Calculated properties

1. amorphous In-Ga-Zn oxide (In:Ga:Zn = 3:1:1), O atom (bonded to 4 In at 2.07 to 2.33 Å), defect-free, quenched sample 1: r2SCAN (remark: such values missed their lab check; a learned potential made the glass) C_Q (e²qQ/h) of ¹⁷O -1.79 MHz, electric-field-gradient (EFG) asymmetry η 0.87
2. amorphous InGaZnO4 of low density (5.53 g/cm³), O atom (bonded to 2 Ga and 1 Zn; 3.70 Å from the defect) at an O vacancy holding one H (charge +1; as H on metal; the missing O was bonded to 1 Ga and 3 Zn; nearest metals Ga at 1.9 Å, Zn at 2.1 Å, Zn at 2.7 Å, Zn at 3.3 Å and Zn at 3.4 Å): LAK on r2SCAN geometries (remark: such values missed their lab check; a learned potential made the glass) C_Q (e²qQ/h) of ¹⁷O 5.31 MHz
3. a-In–Ga–Zn–O with cation ratio In:Ga:Zn = 2:2:1, O atom (bonded to 1 In and 2 Ga; 3.37 Å from the defect) at interstitial H (charge +1; as a hydroxyl; nearest metals In at 2.6 Å, In at 2.8 Å, In at 2.9 Å, In at 3.0 Å and Ga at 3.1 Å): r2SCAN (remark: such values missed their lab check; a learned potential made the glass) C_Q (e²qQ/h) of ¹⁷O 5.04 MHz, electric-field-gradient (EFG) asymmetry η 0.43
4. a-In–Ga–Zn–O with cation ratio In:Ga:Zn = 4:1:1, O atom (bonded to 2 In and 1 Ga; 3.55 Å from the defect) at an O vacancy (charge +2; the missing O was bonded to 2 In and 1 Ga; nearest metals In at 2.1 Å, In at 2.2 Å, Ga at 2.2 Å, In at 3.2 Å and In at 3.9 Å): LAK on r2SCAN geometries (remark: such values missed their lab check; a learned potential made the glass) C_Q (e²qQ/h) of ¹⁷O 4.38 MHz
5. amorphous form of In2O3, O atom (bonded to 4 In at 2.07 to 2.26 Å), sample 4, generated by quenching, no defect introduced: r2SCAN (remark: such values missed their lab check; a learned potential made the glass) C_Q (e²qQ/h) of ¹⁷O -1.85 MHz, electric-field-gradient (EFG) asymmetry η 0.47
6. amorphous In-Ga oxide (In:Ga = 1:5), O atom (bonded to 3 Ga; 3.69 Å from the defect) at interstitial H (charge +1; as a hydroxyl; nearest metals Ga at 2.3 Å, Ga at 2.4 Å, Ga at 2.5 Å, Ga at 2.8 Å and Ga at 3.4 Å): r2SCAN (remark: such values missed their lab check; a learned potential made the glass; includes a lasting rearrangement of the glass) C_Q (e²qQ/h) of ¹⁷O 6.05 MHz, electric-field-gradient (EFG) asymmetry η 0.29
7. a-In–Ga–Zn–O with cation ratio In:Ga:Zn = 2:1:1, O atom (neighbours Zn at 2.05 Å (which has 4 O), In at 2.15 Å (6 O), In at 2.17 Å (6 O), In at 2.20 Å (3 O); 3.39 Å from the defect) at an O vacancy (charge 0; the missing O was bonded to 1 In and 2 Ga; nearest metals In at 1.5 Å, Ga at 1.7 Å, Ga at 2.8 Å, Zn at 3.2 Å and Zn at 3.3 Å): r2SCAN (remark: such values missed their lab check; a learned potential made the glass) C_Q (e²qQ/h) of ¹⁷O 2.70 MHz, electric-field-gradient (EFG) asymmetry η 0.69
8. amorphous In-Ga-Zn oxide (In:Ga:Zn = 1:1:2), O atom (bonded to 1 In and 3 Zn at 1.94 to 2.25 Å), defect-free, quenched sample 1: HSE06 on r2SCAN geometries (remark: such values missed their lab check; a learned potential made the glass) C_Q (e²qQ/h) of ¹⁷O 0.90 MHz
9. amorphous In-Ga-Zn oxide (In:Ga:Zn = 1:4:1), O atom (bonded to 3 Ga at 1.86 to 2.02 Å), defect-free, quenched sample 1: HSE06 on r2SCAN geometries (remark: such values missed their lab check; a learned potential made the glass) C_Q (e²qQ/h) of ¹⁷O 4.98 MHz
10. a-In–Ga–Zn–O with cation ratio In:Ga:Zn = 5:1:6, O atom (bonded to 4 In; 2.29 Å from the defect) at an O vacancy (charge +2; the missing O was bonded to 4 In; nearest metals In at 1.8 Å, In at 2.2 Å, In at 2.2 Å, In at 2.8 Å and In at 3.6 Å): r2SCAN (remark: such values missed their lab check; a learned potential made the glass; includes a lasting rearrangement of the glass; the sign means little, as η is near 1) C_Q (e²qQ/h) of ¹⁷O 1.85 MHz, electric-field-gradient (EFG) asymmetry η 0.91
11. a-In–Ga–Zn–O with cation ratio In:Ga:Zn = 1:2:1, O atom (bonded to 1 In, 2 Ga and 1 Zn; to 1 In and 2 Ga without the defect; 3.07 Å from the defect) at an O vacancy (charge 0; the missing O was bonded to 1 In and 2 Ga; nearest metals In at 1.6 Å, Ga at 1.7 Å, Ga at 2.1 Å, Ga at 3.5 Å and Ga at 3.7 Å): LAK on r2SCAN geometries (remark: such values missed their lab check; a learned potential made the glass) C_Q (e²qQ/h) of ¹⁷O 3.17 MHz
12. amorphous InZnO_x (In/Zn = 1/3), O atom (bonded to 1 In and 3 Zn at 1.95 to 2.15 Å), sample 4, generated by quenching, no defect introduced: r2SCAN with semicore states (remark: such values missed their lab check; a learned potential made the glass; the sign means little, as η is near 1) C_Q (e²qQ/h) of ¹⁷O 1.96 MHz
13. amorphous GaZnO_x (Ga/Zn = 1/2), O atom (bonded to 2 Ga and 2 Zn at 1.87 to 2.45 Å), sample 1, generated by quenching, no defect introduced: r2SCAN (remark: such values missed their lab check; a learned potential made the glass) C_Q (e²qQ/h) of ¹⁷O -2.22 MHz, electric-field-gradient (EFG) asymmetry η 0.87
14. a-In–Ga–Zn–O with cation ratio In:Ga:Zn = 1:1:4, O atom (bonded to 4 Zn; 3.12 Å from the defect) at interstitial H (charge -1; as H on metal; nearest metals Zn at 1.7 Å, Zn at 1.8 Å, Zn at 2.4 Å, Zn at 2.6 Å and Zn at 2.6 Å): r2SCAN (remark: such values missed their lab check; a learned potential made the glass; usually not the lowest form at this charge) C_Q (e²qQ/h) of ¹⁷O -1.94 MHz, electric-field-gradient (EFG) asymmetry η 0.71
15. amorphous In-Ga-Zn oxide (In:Ga:Zn = 1:3:6), O atom (bonded to 2 Ga and 1 Zn; 2.89 Å from the defect) at interstitial H (charge +1; as a hydroxyl; nearest metals Ga at 2.4 Å, Zn at 2.6 Å, Zn at 2.7 Å, Zn at 2.8 Å and Ga at 3.2 Å): LAK on r2SCAN geometries (remark: such values missed their lab check; a learned potential made the glass) C_Q (e²qQ/h) of ¹⁷O 4.90 MHz
16. amorphous In-Ga oxide (In:Ga = 3:1), O atom (bonded to 3 In at 2.04 to 2.07 Å), defect-free, quenched sample 3: r2SCAN (remark: such values missed their lab check; a learned potential made the glass) C_Q (e²qQ/h) of ¹⁷O 5.71 MHz, electric-field-gradient (EFG) asymmetry η 0.23